Within r2SCAN+rVV10, SiH(NMe2)3 adsorbed on α-cristobalite SiO2(101) with 4.9 F per nm² (molecularly adsorbed at 0.61 per nm²) is found to have a Q_Bader(adsorbate), net of 0.04 e and a change in vacuum level on adsorption of -0.27 eV.
Within G0W0@ωB97X-D3(BJ)//ωB97X-D3(BJ), gaseous In(NH3) (name: ammineindium) (remark: not checked against measurements) is found to have a binding energy of occupied level 1, counted from the highest, with levels of like energy grouped of 4.7 eV, a binding energy of occupied level 2, counted from the highest, with levels of like energy grouped of 9.1 eV, a binding energy of occupied level 3, counted from the highest, with levels of like energy grouped of 9.7 eV, a binding energy of occupied level 4, counted from the highest, with levels of like energy grouped of 12.8 eV, a binding energy of occupied level 5, counted from the highest, with levels of like energy grouped of 17.6 eV and a binding energy of occupied level 6, counted from the highest, with levels of like energy grouped of 23.2 eV.
Within PBEsol ΔSCF on r2SCAN+rVV10 geometries, a C atom (bonded to O and W, and to N of the surface) of intact adsorbed W(CO)6 on clean (10-10) surface of GaN (adsorbed at a surface density of 1.01 × 10¹⁴ per cm²) (remark: its lab check passed, but had no case like this; at best metastable, as a reacted form is lower; less sure, as electrons probably drifted into a level that the hole pulls down) is found to have a binding energy E_b of the carbon 1s level with respect to the vacuum level of the surface without adsorbates (calibrated to one measured line) of 291.84 eV.
Within r2SCAN ΔSCF on r2SCAN+rVV10 geometries, a surface Hf atom (bonded to 6 O, and to O of the adsorbate; 1.3 Å below the adsorbate-free surface's top heavy atom) beside intact adsorbed EtCOOH on bare, unpassivated (-111) surface of the monoclinic polymorph of HfO2 (adsorbed at a surface density of 0.76 × 10¹⁴ per cm²) (remark: its lab check passed, but had no case like this; at best metastable, as a reacted form is lower; a bond of the surface opens; less sure for a transition metal in a compound) is found to have a XPS chemical shift of Hf 4f7/2 from the substrate component of 0.10 eV, a ΔBE_initial(Hf 4f7/2) vs. substrate peak of -0.03 eV and a ΔBE_final(Hf 4f7/2) vs. substrate peak of 0.13 eV.